Calculations on a surface Hf atom (bonded to 5 O, and to O of the adsorbate; 1.7 Å below the adsorbate-free surface's top heavy atom) beside reacted acetic acid (split into C2H3O2 (on Hf) and H (on O)) on clean surface of HfO2 in the amorphous phase (adsorbate coverage of 0.84 per nm²) with r²SCAN ΔSCF on r²SCAN+rVV10 geometries (remark: its lab check passed, but had no case like this; one small patch, and a learned potential made the glass; its calibration, in a metal, may not carry over; other products may be lower; less sure for a transition metal in a compound) yield an EB(Hf 4f7/2) (adsorbate-free surface E_vac = 0, calibrated to one experimental line) of 22.02 eV.